DFT results

[PBEsol] HfCo2Al [P4/mmm, #123]: formation energy = -0.53 eV per atom
[vdW-DF3-opt1] In7Zn5 [Pmm2, #25] (remark: doubtful): density of states within about 0.4 eV of the Fermi level = 0.430 states/eV per atom